Computed values

[DFT-r2SCAN] Σ = 9 (221)[1-10] symmetrical tilt boundary in fcc Cu, T = 0 K, tension along the boundary normal with fixed in-plane cell, 40-site bicrystal 2.5 Å wide at its narrowest, 12 Å boundary separation, cutoff 450 eV, ε referenced to the clean bicrystal's length (remark: not fully relaxed): radius of the largest void, to the nearest nucleus (at 18% strain) = 2.9 Å, largest lateral slip between neighbouring atoms (at 18% strain) = 1.8 Å